Rb2CuSb (space group Cmcm) by r2SCAN → net magnetic moment μ 0.00 μB per atom
Cd4Ge2O7(O3) (space group Imm2) by r2SCAN → net magnetic moment μ 0.00 μB per atom